At the rev-vdW-DF2 level, C2H2(ads) on Ni(111) shows a ΔE_ZPE upon adsorption of 0.06 eV, a net Bader charge of the adsorbate of -0.58 e, an adsorbate-induced work function change, one adsorbate per 0.85 nm² of -0.48 eV and a wavenumber of the stiffest harmonic adsorbate mode of 2975 cm^-1.
According to ωB97M-V/SMD//B3LYP-D4 with no outer waters, the dication [In(C2H3N3)(OH)(H2O)4]²⁺ in water (octahedral, singlet, ligand bound by 1 ring N, protonated at ring N; ligand, in any protonation state: 1,2,4-triazole) has an IAO charge on In of 1.63 e, an intrinsic atomic orbital charge on the 1,2,4-triazole ligand of 0.33 e, a mean IAO fragment charge per aquo ligand of 0.16 e, a q_IAO(OH ligand) of -0.61 e and an IAO charge on the most positive H of 0.442 e.
At the PBEsol (partly with r²SCAN force constants) + T-matrix and Boltzmann transport level, Sn on Zr's site in monoclinic ZrO2 in P21/c (neutral, 1e20 defects/cm³, averaged over directions) (remark: the same calculation in r2SCAN missed its lab check; the host's anharmonic force constants fit less well than usual) shows a κL (300 K, defect mass perturbation only) of 10.6 W m⁻¹ K⁻¹ and a lattice thermal conductivity at 300 K with defect scattering from force-constant changes only of 10.3 W m⁻¹ K⁻¹.
At the rev-vdW-DF2 level, the surface reaction CoCl2(ads) + SiI3(ads) → CoCl(ads) + SiClI3(ads) on Co/Si-terminated CoSi(100) (remark: this method missed its lab check; only an estimate, as no saddle converged; further bonds break past the saddle) shows an E_act vs. separately adsorbed reactants of 0.68 eV.
At the scalar-relativistic r²SCAN level, an isolated neutral Pd–Ta atom pair (lowest-energy electronic solution found, head-on encounter, energy as ECM) (remark: not checked against measurements) shows a turning-point distance for a collision energy of 300 eV of 0.947 Å, a turning-point distance for a collision energy of 1000 eV of 0.721 Å and a turning-point distance for a collision energy of 3000 eV of 0.531 Å.
According to HSE06 ΔSCF on r²SCAN+rVV10 geometries, an Al atom (in C6H19AlN3; bonded to 3 N, and to O of the surface) of reacted Al(NMe2)3 (turned into C6H19AlN3 (with H from the slab, on O)) on (101) surface of α-cristobalite SiO2 with a single-silanol density of 4.9 nm⁻² (coverage 0.61 × 10¹⁴ cm⁻²) (remark: its lab check passed, but had no case like this; its calibration, in a metal, may not carry over; other products may be lower) has a BE(Al 2p3/2) relative to E_vac of the surface prior to adsorption (single-line experimental calibration) of 79.02 eV.
According to B2GP-PLYP-D3(BJ)//ωB97X-D3(BJ), the gas-phase dissociative electron attachment e⁻ + ZrF4(C2H4) → ZrF3(C2H4)⁻ + F (remark: not checked against measurements) has a thermodynamic energy threshold E_thr at 0 K of 4.16 eV.
At the r²SCAN+rVV10 level, the reaction Si-O + NH3 → Si-NH2 + H-O of one molecule with one Si-O bond in MgSiO3 with an amorphous structure (at one 1.56 Å bond picked for a low transition state and for a low product, with the attacked Si bonded to 4 O, and the leaving O to 1 Si and 1 Mg at an angle of 135° to the bond, with the molecule beside it, before it reacts) (remark: a learned potential made the glass; other bonds change too) shows a Si–O distance (attacked atom to leaving atom) of 1.57 Å, a distance of the molecule's nitrogen atom from the attacked silicon atom of 3.14 Å, an interatomic distance between the reacting molecule's N and the migrating H of 1.02 Å and a distance between the leaving O and the transferred H of 2.31 Å.